| formula | symmetry | case | method | specific surface energy [J/m2] |
|---|---|---|---|---|
| monoclinic bismuth vanadium tetraoxide(100) surface | C2 | film thickness 9.5 Å | DFT-r2SCAN | 0.4 |
| orthorhombic Ti₅Cu(100) surface | Cmmm | film thickness 8.0 Å | EAM (force field) | 1.5 |